We ran DFT-r2SCAN on orthorhombic Sb$_{2}$Se$_{3}$ (space group Pnma, No. 62) (+3% biaxial strain in the (100) plane) and found that its computed band gap is 1.08 eV. In experiments on unstrained Sb2Se3 (Pnma), the band gap is 1.2 eV (300 K). We ran LAK on As$_{2}$Ga$_{7}$P$_{5}$ (space group R3m, No. 160) (+3% biaxial strain in the (10-10) plane, other dimensions held) and found that its computed band gap is 1.31 eV.